Within DFT-HSE06, Sr₂Ca₂Mg₂P₂BiSb (Cm) is found to have a directional harmonic mean hole mass ⟨1/mh*⟩⁻¹ of 0.385 m_0, a Voigt–Reuss–Hill shear modulus of 26.39 GPa, a polycrystalline Young's modulus (Hill) of 65.22 GPa, a max. Γ phonon freq. (computed cell) of 303.1 1/cm, a formation energy referenced to the Cmc21 phases of SrCaMgPSb and SrCaMgPBi of 0.745 meV atom⁻¹ and a Hill-averaged Poisson ratio of 0.236.
Within DFT-PBEsol, Ni₂Ag₂CaSrSi₄ (C222) is found to have a density of states within about 0.2 eV of the Fermi energy of 0.527 states/eV per atom, a Voigt–Reuss–Hill shear modulus of 47.59 GPa, a polycrystalline Young's modulus (Hill) of 123.3 GPa, a Hill-averaged Poisson ratio of 0.296, a polycrystalline longitudinal elastic wave velocity vl of 5.452 km s⁻¹ and a transverse sound velocity vt of the polycrystalline aggregate of 2.935 km s⁻¹.
AuAgNa₂Se₂ (P-6m2) was studied in DFT-PBEsol (remark: without LO-TO splitting), where its highest phonon wavenumber at q = 0 (without LO–TO splitting) equals 184 1/cm.
Sc₂SSe₂ (C2/m) was studied in r²SCAN+D3(BJ), where its heat of formation equals -2.1 eV atom⁻¹.
Within DFT-HSE06, Co₂Si (P-62m) is found to have a net magnetization of 0.7 μ_B/atom.
Within DFT-PBEsol, Ca2Zn3STe4 (R3m) is found to have a stiffness matrix element C44 of -2.13 GPa.
CoTa₄Si (I422) (+1.6% uniaxial strain along [110]) was studied in DFT-r2SCAN, where its density of states within about 0.2 eV of the Fermi energy equals 0.870 states/eV per atom, its energy difference ΔE with respect to the unstrained lattice equals 3.918 meV atom⁻¹ and its applied uniaxial stress (σ > 0 for tension) equals 4.865 GPa.
NbInTlNaTe₄ (I222) was studied in DFT (LDA), where its calculated lowest direct bandgap equals 1.000 eV.
CdBeGe₂As₄ (I-4) was studied in rev-vdW-DF2, where its directional harmonic mean hole mass ⟨1/mh*⟩⁻¹ equals 0.076 m_0.
Within DFT-PBEsol, MgGaScSe2Te2 (C2) is found to have a bulk modulus B of 25 GPa.
Within DFT-r2SCAN, AuMgSrSi₂ (I-4m2) is found to have a product of resistivity and electron mean free path along the c direction of 21.70 10⁻¹⁶ Ω m².
Al₄PBiSb₂ (R3m) was studied in PET-MAD-S 1.6 (machine-learned potential), where its stiffness matrix element C44 equals 28.38 GPa, its Hill-averaged Poisson ratio equals 0.264, its polycrystalline longitudinal elastic wave velocity vl equals 4.642 km s⁻¹, its transverse sound velocity vt of the polycrystalline aggregate equals 2.628 km s⁻¹ and its elastic-constant Debye temperature TD equals 287.3 K.
HfZrZn (P63/mmc) was studied in DFT-PBEsol, where its stiffness matrix element C33 equals 180.4 GPa, its stiffness matrix element C44 equals 50.64 GPa, its intraband plasma frequency ωp (isotropic average) equals 3.801 eV, its bare in-plane plasma frequency ωp,ab equals 3.547 eV, its Drude plasma energy ħω_p along the c axis equals 4.265 eV and its ⟨ρλ⟩ (orientational average) equals 11.18 10⁻¹⁶ Ω m².
chalcopyrite ZnSiSb₂ (+1% biaxial strain in the (100) plane) was studied in PBEsol+D3(BJ), where its calculated band gap equals 0.4 eV.
Within DFT-r2SCAN, Ca2CoPtN (P4/mmm) (remark: without LO-TO splitting) is found to have a highest phonon wavenumber at q = 0 (without LO–TO splitting) of 899 1/cm.
Within DFT-PBEsol, BeMgGe₂As₄ (I-4) (on the lattice of MgBeGe2P4) (remark: doubtful) is found to have an εs of 14.
Within SG4, W₂TiTa (P2/m) is found to have a heat of formation of 0.0 eV atom⁻¹.
Within DFT-HSE06, TiNbZn4 (F-43m) is found to have a mean atomic volume of 15 A^3/atom.
TaNbAsP (Pc) was studied in DFT-r2SCAN, where its lowest ω_opt(Γ) (< 0 if imaginary) equals 118.6 1/cm.
AlAg2 (I4/mmm) was studied in DFT (LDA), where its density of states within about 0.2 eV of the Fermi energy equals 0.242 states/eV per atom and its average vF equals 11.54 10⁵ m/s.
Pt₈B₃C (P4/mmm) was studied in DFT-r2SCAN (remark: without LO-TO splitting), where its highest phonon wavenumber at q = 0 (without LO–TO splitting) equals 473 1/cm.
Al₄Pd₃Ru (Im-3m) was studied in PET-OMAD-S (machine-learned potential), where its transverse sound velocity vt of the polycrystalline aggregate equals 2.861 km s⁻¹ and its elastic-constant Debye temperature TD equals 399.1 K.
PbOsNbLi (F-43m) was studied in DFT-PBEsol, where its Hill-averaged Poisson ratio equals 0.344, its polycrystalline longitudinal elastic wave velocity vl equals 4.385 km s⁻¹, its transverse sound velocity vt of the polycrystalline aggregate equals 2.140 km s⁻¹ and its elastic-constant Debye temperature TD equals 282.8 K.
Within GFN1-xTB (tight binding), laitakarite (Bi₄Se₃) (-1.5% uniaxial strain along [1-100]) is found to have an energy difference ΔE with respect to the unstrained lattice of 0.983 meV atom⁻¹ and an applied uniaxial stress (σ > 0 for tension) of -0.763 GPa.